Computed values

Calculations on the reaction F* + RuO4 → RuO4F* (bound by one of its O in the place of that F) on SiO₂ (amorphous, 4.1 surface F per nm²) (1.45 nm² supercell) with r2SCAN+rVV10 (remark: this method missed its lab check on barriers; one patch of a glass that a learned potential made; the saddle may be that of another motion; the slab has a lower form) yield a reaction barrier from the adsorbed state of 1.51 eV and a ΔETS (vs. separated reactants) of 0.99 eV.

Calculations on the aqueous cleavage of the Zn-O bond of Zn(OH)(H2O)2-OZn(OH)(H2O)2 (a cluster model of an oxide of In, Ga, Zn or Sn, such as IGZO or ITO) by HF2⁻ (3 further explicit waters, etchant at 1 mol/L, an alternative to the lowest path found, a path on which the metal first binds the new group) with r2SCAN-D4/SMD//B3LYP-D4 (remark: this method missed its lab check; the metal has fewer neighbors than in many solids, so may react far more easily than its film; the metal may hold too few waters; ωB97M-V's barriers on metals are below measured ones; forms with a further bridge, which can be much lower, were left out) yield a Gibbs free energy barrier at 25 °C (largest rise from the reactants or any preceding minimum) of 49.2 kJ mol⁻¹.

With ωB97M-V//ωB97X-D3(BJ), we obtain for the gas-phase F-loss channel [RuO₃F]⁺ → [RuO₃]⁺ + F (remark: not checked against measurements; the double hybrid and the other functionals disagree; unsure, as CCSD(T) disagrees) a dissociation energy at 0 K of 3.34 eV.

With r2SCAN+rVV10, we obtain for the P21/c monoclinic phase of Hf₀.₅Zr₀.₅O₂ with Gd dopants at 12.5% of cation sites and charge-neutralizing O vacancies at 3.12% of sites (epitaxial constraint: polar phase (111), biaxial strain +2%, orientation of lowest energy for this phase, 1 SQS, Hf₁₄Zr₁₄Gd₄O₆₂) a mean atomic charge of Gd from Bader analysis of 2.20 e, a mean atomic charge of Hf from Bader analysis of 2.71 e, a mean atomic charge of Zr from Bader analysis of 2.67 e and a mean atomic charge of O from Bader analysis of -1.36 e.

With HSE06 on r2SCAN geometries, we obtain for the recoil ejection of SiF from the surface of H-terminated Si(100)-(2×1) (initially one H per dimer atom) with 1.7 H atoms per nm² replaced by F (COM kick to SiF along the outward normal, 3 Si-Si bonds to slab, group's Si at depth 1.51 Å from topmost atom, A_cell = 1.18 nm², T = 0 K) (remark: the same calculation in r2SCAN missed its lab check on differences between elements' cohesive energies) an unrelaxed removal energy of neutral SiF (all atoms fixed) of 6.47 eV.

With PBEsol (partly with r2SCAN force constants) + T-matrix and Boltzmann transport, we obtain for H on P's site in zinc-blende InP [F-43m] (charge +2, H relaxed off the site, no free-carrier scattering, 1e20 defects/cm³) (remark: the same calculation in r2SCAN missed its lab check on dopants that give free carriers) an average phonon-defect scattering rate at 0.5 THz due to the mass difference only of 0.0039 ns⁻¹, an average phonon-defect scattering rate at 1 THz due to the mass difference only of 0.078 ns⁻¹, an average phonon-defect scattering rate at 1.5 THz due to the mass difference only of 0.73 ns⁻¹, an average phonon-defect scattering rate at 2 THz due to the mass difference only of 3.3 ns⁻¹ and an average phonon-defect scattering rate at 3 THz due to the mass difference only of 0.54 ns⁻¹.

With HSE06 on r2SCAN geometries, we obtain for an In atom (bonded to 5 O and 1 H; to 6 O without the defect; 2.06 Å from the defect) at interstitial H (charge -1; as H on metal; nearest metals Ga at 1.6 Å, In at 2.1 Å, In at 2.7 Å, Zn at 3.3 Å and In at 3.4 Å) in glassy InGaZnO₄ (remark: such values missed their lab check, which had only other elements; a learned potential made the glass; usually not the lowest form at this charge) a nuclear quadrupole interaction constant C_Q(¹¹⁵In) of -167 MHz.

Calculations on Cu replacing W at the coherent twin interface with (112) twin plane in cubic tungsten [Im-3m] with DFT (r2SCAN) yield a Bader charge on Cu at the site closest to the fault plane of -0.23 e, a d_min(Cu–X) at the site nearest the fault plane, X = any neighboring atom of 2.718 Å, a Q_Bader(Cu), far from the fault of -0.23 e, a Cu nearest-neighbour distance far from the fault plane of 2.752 Å and a relaxation volume at a bulk-like site far from the fault plane of -3.0 Å³.

Calculations on the TiO₂ (rutile) (101)[010] STGB with DFT (r2SCAN) (remark: may depend on the cell's size; a lower structure may exist) yield a distance from the centre of the largest interstitial void to the nearest atomic nucleus of 1.97 Å.

Calculations on the gas-phase reaction Mo(OiPr)6 + NH3 → Mo(NH2)(OiPr)5 + iPrOH with transition-state theory on r2SCAN-D4//PBE0-D3(BJ) (remark: not checked against measurements; the barrier from the reactants' complex may be much higher) yield a log10 of the pseudo-first-order rate coefficient (s⁻¹) at 200 °C under 100 Pa of the co-reactant of -9.3, a log10 of the pseudo-first-order rate coefficient (s⁻¹) at 300 °C under 100 Pa of the co-reactant of -7.5 and a log10 of the pseudo-first-order rate coefficient (s⁻¹) at 400 °C under 100 Pa of the co-reactant of -6.2.

With BEEF-vdW on rescaled rev-vdW-DF2 geometries, we obtain for subsurface F interstitial in Pt(111) (F: 2.1 at./nm², strongest-binding site ≤ 2.15 Å deep) (remark: the same calculation in rev-vdW-DF2 missed its lab check on pure metals; metastable, as a structure with a displaced host atom lies lower) a F absorption energy relative to gas-phase HF − ½ H₂ (negative = exothermic) of 4.37 eV and a relative energy vs. surface F of 3.67 eV.

With unimolecular rate theory on CCSD(T)//PBE0-D3(BJ), we obtain for gaseous MoBr4 (p = 10 Pa, p(N₂) = 100 Pa) (remark: the same calculation in ωB97M-V missed its lab check on main-group rates) an upper bound on the total one-step unimolecular decomposition rate constant, as log10(k/s⁻¹), at 100 °C of -21.1, an upper bound on the total one-step unimolecular decomposition rate constant, as log10(k/s⁻¹), at 200 °C of -13.7, an upper bound on the total one-step unimolecular decomposition rate constant, as log10(k/s⁻¹), at 300 °C of -9.0, an upper bound on the total one-step unimolecular decomposition rate constant, as log10(k/s⁻¹), at 400 °C of -5.8 and a conservative (lower-bound) decomposition temperature, total one-step unimolecular rate of 0.01 s⁻¹ of 585 °C.

With HSE06 on r2SCAN geometries, we obtain for an O atom (bonded to 1 In and 2 Ga at 1.87 to 2.06 Å) in In-Ga-O in the amorphous phase (In:Ga at. ratio 1:2) (melt-quench model no. 1, without defects) (remark: such values missed their lab check; a learned potential made the glass) a ¹⁷O quadrupole coupling constant (C_Q) of 4.67 MHz.

With RPBE, we obtain for NH2 adsorbed on bare cubic TaN(100), distorted (coverage 0.65 per nm², intact) (remark: the thin slab distorts; the surface is metastable, as it has a lower form) a shortest N-Ta bond length between adsorbate and surface of 2.29 Å.

Calculations on AlN:Sc (33.3 cat%), layered hexagonal structure with the layers fixed flat (εxx = εyy = +1% referred to the wurtzite phase's (0001) plane, one SQS realization, Al₃₂Sc₁₆N₄₈) with HSE06 on r2SCAN+rVV10 geometries (remark: this method missed its lab check) yield a calculated electronic band gap (counting any defect levels) of 2.5 eV.

Calculations on the reaction Rh(CH2CHCHCH)(Cp)* → Rh(Cp)* + CH2CHCHCH* on Rh(111) with r2SCAN+rVV10//rev-vdW-DF2 (remark: the same calculation in rev-vdW-DF2 missed its lab check; the slab's lower magnetic state isn't used) yield an activation energy from the adsorbed reactant of 0.16 eV.

Calculations on gaseous RhMe(CO)2 (name: dicarbonyl(methyl)rhodium) with ωB97X-D3(BJ) yield a shortest Rh–C bond length (central atom to ligand) of 1.804 Å, a longest center-to-ligand Rh–C distance of 2.044 Å, a smallest carbon–rhodium–carbon angle of 88 deg and a maximum C–Rh–C valence angle of 177 deg.

With r2SCAN with semicore states, we obtain for an O atom (bonded to 3 Ga at 1.84 to 1.93 Å) in Ga-Zn-O in the amorphous phase (Ga:Zn at. ratio 2:1) (melt-quench model no. 2, without defects) (remark: such values missed their lab check; a learned potential made the glass) a ¹⁷O quadrupole coupling constant (C_Q) of 5.40 MHz.

Calculations on vacancy-compensated Bi-doped Pca2₁ ZrO₂, Bi on 12.5% of cation sites and vacancies on 3.12% of O sites (zero stress, single Zr₂₈Bi₄O₆₂ SQS, homogeneous polarization switching via Pbcm, O ions crossing the cation planes) with DFT (r2SCAN) (remark: not checked against measurements) yield a polarization reversal barrier of 160.9 meV per formula unit, an energy of the switched state relative to the initial state, with the dopant sites unchanged of 31.6 meV per formula unit and a switched charge density along c divided by two (Ps) of 72.0 μC cm⁻².

With ωB97M(2)//PBE0-D3(BJ), we obtain for the gas-phase reaction ZnH(OMe) → Zn + MeOH (remark: not checked against measurements) a reaction enthalpy ΔHr at T = 298 K of 26.1 kJ mol⁻¹.

With optB88-vdW//rev-vdW-DF2, we obtain for the CHCCHCHCC* → CHCCH* + CHCC* step on the Si-terminated PtSi(011) surface, indexed with b < a < c (remark: not checked against measurements) a ΔEr (each adsorbed species calculated separately) of 0.89 eV.

Calculations on an ordered monolayer of the thiol C6H6S (R-SH → RS* + ½ H2, R = phenyl) on bare Ta(110) (5.21 molecules per nm², 2 per cell) with rev-vdW-DF2 yield a mean number of surface anchoring bonds of 3.5 per molecule and an average S–Ta bond length (molecule–surface) of 2.53 Å.

Calculations on interstitial H near the interface of SiO2 on Si0.75Ge0.25(001) strained to Si (3.9 Å into the Si0.75Ge0.25 from interface 2, bonded to 2 Si at charge +1, bonded to 1 Si at charge -1, Fermi level at the VBM of Si0.75Ge0.25, against H2 molecules) with DFT (r2SCAN) (remark: one site in one model; not checked against measurements) yield an E_form(q = +1) of 1.17 eV, an E_form(q = 0) of 1.49 eV and an E_form(q = -1) of 1.74 eV.

With DFT (r2SCAN), we obtain for amorphous indium gallium zinc oxide with In:Ga:Zn = 5:1:6 (remark: a learned potential made the glass) a percentage of O atoms with coordination number 3 of 24 %, a percentage of O atoms with coordination number 4 of 75 %, a percentage of O atoms with coordination number 5 of 1 % and a percentage of O atoms with coordination number 6 of 0 %.